DFT results

Calculations on triclinic TlInSn2Cl8 (space group P-1) with r2SCAN+rVV10 yield a Tl 6s electron count per atom (filled states) of 2.0, an occupied Tl 6s band center relative to the valence band maximum of -3.07 eV, a Tl 6p electron count per atom (filled states) of 0.7, an In 5s electron count per atom (filled states) of 0.8, an occupied In 5s band center relative to the valence band maximum of -6.80 eV and an In 5p electron count per atom (filled states) of 1.4. With r2SCAN, we obtain for hexagonal Ba4SrIn6 (space group P-6m2) a K0 of 29 GPa.